Calculated properties

formula	space group	system	functional	remark	result
quartz (silica)	P3221, #154	C incorporated on the O sublattice next to a H interstitial defect (C_O–H_i), q = 0, S = 1/2, approximately C1 symmetry	r²SCAN on HSE06 geometries	-	net spin magnetization summed over all C sites 0.78 electrons; net spin magnetization summed over all H sites 0.06 electrons; net spin magnetization summed over all O sites 0.12 electrons; net spin magnetization summed over all Si sites 0.03 electrons
AlHF2* on Ir(111)	-	-	RPBE//rev-vdW-DF2	the same calculation in rev-vdW-DF2 missed its lab check on binding energies; a bond is so stretched that an adsorbate may be little more than its pieces	harmonic ΔG_ads at 200 °C, 10 Pa -0.69 eV; harmonic ΔG_ads at 300 °C, 10 Pa -0.44 eV; harmonic ΔG_ads at 400 °C, 10 Pa -0.20 eV
gaseous Me2S2	-	name: dimethyl disulfide	binary-encounter-Bethe (BEB) theory on Hartree-Fock orbitals with an ωB97M-V threshold	-	peak total electron-impact ionisation cross-section 13.1 Å²
P-doped Σ9 (221)[1-10] symmetric tilt grain boundary in bcc Mo	-	substitutional (Mo replaced), solute loading 3.36 atoms per nm²	r²SCAN + Landauer transport	this method missed its lab check on pure metals' clean boundaries; may not be converged	solute-induced increase in specific grain boundary resistance 0.195 fΩ m²; specific resistance (resistance × area) 1.09 fΩ m²; mean probability of electron backscattering at the interface 56.6 %; area-normalized Landauer conductance 0.5197 ×10¹⁵ S/m²
isolated neutral C–Te diatomic system	-	lowest state found, referenced to the free atoms	scalar-relativistic LDA	not checked against measurements	interaction energy at a separation of 1 Å 57.36 eV; interaction energy at a separation of 1.1 Å 34.52 eV; interaction energy at a separation of 1.2 Å 19.06 eV; interaction energy at a separation of 1.3 Å 8.826 eV; interaction energy at a separation of 1.4 Å 2.252 eV; interaction energy at a separation of 1.5 Å -1.829 eV
low-density a-InGaZnO4 (ρ = 5.24 g/cm³)	-	Zn atom (bonded to 4 O; 3.75 Å from the defect) at an O vacancy holding one H (charge -1; as H on metal; the missing O was bonded to 2 In and 1 Ga; nearest metals Ga at 1.8 Å, In at 2.2 Å, In at 2.5 Å, Ga at 3.2 Å and In at 3.5 Å)	r²SCAN	such values missed their lab check; a learned potential made the glass; metals trap two of the electrons, and in HSE06 such forms are almost never as stable as charge +1; includes a lasting rearrangement of the glass	⁶⁷Zn NQCC (C_Q) 26.3 MHz; η (EFG) 0.34
a 5-atom Sb cluster on TiN(111), with a full layer of NH in the places of the next N	-	unreacted with the surface	GGA-PBEsol	the same calculation in r2SCAN+rVV10 missed its lab check; an idealized termination	energy of the heaped or upright form less the flat-lying form 0.05 eV
bare Ru(0001)	-	reaction AlMe3 → C3H8Al* + H* (by C-H scission; AlMe3 = trimethylaluminium) at a full inhibitor layer of acetic acid (bound by AcOH → C2H3O2* + ½ H2; 7.6 per nm²), 1.57 nm² cell	rev-vdW-DF2//r²SCAN+rVV10	not checked against measurements; from a constrained structure, not a true saddle; the inhibitors move aside, over an unknown barrier	ETS relative to the separated reactants 2.60 eV; surface reaction barrier starting from the adsorbed state 3.22 eV; shift of the transition-state energy by the inhibitor, inhibited less uninhibited surface, each at its best site 3.89 eV